Computed values

With PBEsol, we obtain for the (11-20) surface of MgCdZnO3 [P3m1] (8.3 Å film) a specific surface energy of 0.9 J/m2.

Calculations on the (0001) surface of Au2InGa2 [P63/mmc] (13.2 Å film) with PBE yield an E_vac − EF of 4.1 eV.

With rev-vdW-DF2, we obtain for Sb_{Te} (site 1 of 3) in MoTiSeTe3 [P3m1, No. 156] (1 in 12) a lattice parameter along the a axis of 3.493 Å, a c lattice constant of 13.91 Å, a mean dopant–neighbour distance over the 3 closest atoms of 2.891 Å and a volume change per atom of -0.964 %.

Calculations on a neutral Sn vacancy (next to 1 S and 5 Se) in Zr2Sn2S3Se5 [P1] (24-atom cell) with LDA yield a calculated occupied-unoccupied gap of 0.000 eV.

With HSE06, we obtain for In_{Pb} in nadorite (PbSbO2Cl) (1 in 6) a calculated occupied-unoccupied gap of 1.424 eV, a M_tot per cell of 1 Bohr magnetons and a largest on-site spin moment of 0.202 Bohr magnetons.

With PET-OMat-S (machine-learned potential), we obtain for Mn2SSe [P3m1, No. 156] (remark: not the ground state) an elastic stiffness coefficient c44 of 15.89 GPa, a Poisson's ratio (Hill) of 0.346, a vL (polycrystal) of 4.451 km/s, a shear sound speed (polycrystalline) of 2.161 km/s and an elastic Debye temperature θD of 249.6 K.

Calculations on the (010) surface of SiGe2N4 [P21/m, No. 11] (7.6 Å film) with LDA (remark: doubtful: it includes the strain energy of another functional's geometry) yield a specific surface energy of 2.6 J/m2.

With PBEsol, we obtain for neutral V_{O} (next to 2 Ti) in TiBa2O4 [I4/mmm, No. 139] (35-atom cell, from the pure elements) an energy of formation of 5.5 eV.